At the r2SCAN meta-GGA level, ScLaRb₂S₄ (P3̄m1) (remark: without LO-TO splitting) shows a highest phonon wavenumber at q = 0 (without LO–TO splitting) of 316 1/cm. According to PBEsol+DMFT, ZnFe₃ (Cmmm) has a calculated energy gap of 0.00 eV. According to DFT (PBEsol), MnP-type IrSi (Pnma) (remark: without LO-TO splitting) has a highest phonon wavenumber at q = 0 (without LO–TO splitting) of 435 1/cm. According to SevenNet-l3i5+D3(BJ) (machine-learned potential), SrMg2Bi2 (I4/mmm) (-1% biaxial strain in the (001) plane) has a min. optical phonon freq. at Γ (imag. as negative) of 34.77 1/cm.